Simulation summary

RhIn2 [Fmmm]
functional: PBEsol
remark: doubtful: it relaxed to a cell whose proportions differ from the given one's by over 8%
formation energy per atom: -0.3 eV/atom

Cs2LiFeC6N6 [Fm-3m]
functional: MS1
formation energy per atom: -0.2 eV/atom